BaNiF$_6$ (space group R-3, no. 148)
functional: DFT (PBEsol)
average volume per atom: 13.7 Å3/atom

Ca$_6$Si$_2$O (space group Fm-3m, no. 225)
functional: DFT (PBEsol)
E$_f$: -0.94 eV per atom

TaWAu$_8$ (space group Cmmm, no. 65)
functional: hybrid DFT (HSE06)
average volume per atom: 17.2 Å3/atom

BeZnSnPbP$_4$ (space group I-4, no. 82)
functional: PET-OMat-S (machine-learned potential)
E$_f$: -0.13 eV per atom

NaBiHf$_2$O$_6$ (space group R3, no. 146)
functional: MACE-MPA-0 (machine-learned potential)
Hill shear modulus: 68.62 GPa
Hill-averaged Young's modulus: 172.9 GPa
C$_{11}$: 231.6 GPa
C$_{12}$: 93.24 GPa
C$_{13}$: 68.01 GPa
C$_{33}$: 175.4 GPa

ordered Si$_{0.5}$Ge$_{0.5}$C (space group P-4m2, no. 115)
functional: RPA@r²SCAN
ΔE$_{mix}$ vs. F-43m SiC and F-43m GeC: 4.966 meV/atom

SrCdAg$_5$ (space group I-4m2, no. 119)
functional: HSE12s
average volume per atom: 21.7 Å3/atom

TaIr$_5$ (space group C2/m, no. 12)
functional: DFT (r2SCAN)
density of states within about 0.2 eV of the Fermi energy: 0.811 states/eV per atom